compound  space group  functional  result
TlCoPuS3  P21/m  r2SCAN  avg. Bader charge (Tl) 0.66 e; avg. Bader charge (Co) 0.70 e; avg. Bader charge (Pu) 1.85 e; avg. Bader charge (S) -1.07 e
monoclinic C12H8Ag2FeN8  C2/c  r2SCAN+rVV10  avg. Bader charge (Ag) 0.53 e; avg. Bader charge (Fe) 1.40 e; avg. Bader charge (C) 0.63 e; avg. Bader charge (N) -1.37 e; avg. Bader charge (H) 0.12 e